Computed values

clean TiN(100), reaction MoO2Cl2 → MoO2Cl2* (between the inhibitors) at a full inhibitor layer of 2,2,6,6-tetramethyl-3,5-heptanedione (enol) (bound by Hthd → C11H19O2* + ½ H2; 1.7 per nm²), 1.78 nm² cell
functional: r2SCAN+rVV10
remark: not checked against measurements; its electronic state is in doubt; the adsorbed precursor is ionized, so this holds only at about one per cell; the top may be a constrained point on the way into the layer
barrier height measured from the adsorbed state: 0.21 eV

low-cristobalite SiO2(101) carrying 4.9 Si-H moieties per nm², reaction Si-H* + Hf(MeCp)2Me(OMe) → Si-Hf(MeCp)2(OMe)* + CH4 (Hf(MeCp)2Me(OMe) = methoxo(methyl)bis(methylcyclopentadienyl)hafnium), 1.63 nm² cell
functional: HSE06-D3(BJ)//r2SCAN+rVV10
remark: r2SCAN+rVV10 missed its lab check on barriers
barrier height measured from the adsorbed state: 1.79 eV
transition-state level, with the zero of energy at the separated reactants: 1.00 eV

amorphous HfO2 with 6.7 OH per nm², carrying the product of Mo(cht)(CO)3 → Mo(cht)(CO)2* + CO, reaction Mo(cht)(CO)2* + H2 → MoH(cht)(CO)2* + H* (with that H on an atom that held the fragment, with further changes of bonds), 1.19 nm² cell
functional: r2SCAN+rVV10
remark: not checked against measurements; one patch of a glass that a learned potential made; other bonds change too; the precursor's own reaction is doubtful; the reference surface relaxed to a lower form; the saddle may be that of another motion; the surface rearranged as it relaxed
barrier height measured from the adsorbed state: 0.93 eV
transition-state level, with the zero of energy at the separated reactants: 0.82 eV

W(110) (clean surface), reaction C3H7O* + H2O → iPrOH + OH* at a full inhibitor layer of isopropanol (bound by iPrOH → C3H7O* + ½ H2; 4.0 per nm²), 1.48 nm² cell
functional: optB88-vdW//r2SCAN+rVV10
remark: r2SCAN+rVV10 missed its lab check on layers' densities and losses; includes a rearrangement of the surface; the top comes before the co-reactant splits
barrier height measured from the adsorbed state: 0.20 eV

Ru(0001) (clean surface), reaction MoO2(acac)2 → MoO(acac)2* + O* (MoO2(acac)2 = bis(acetylacetonato)dioxomolybdenum), 1.57 nm² cell
functional: rev-vdW-DF2//r2SCAN+rVV10
remark: r2SCAN+rVV10 missed its lab check on barriers; a bond of the adsorbed molecule is much longer than in the gas; an unconfirmed saddle
barrier height measured from the adsorbed state: 0.16 eV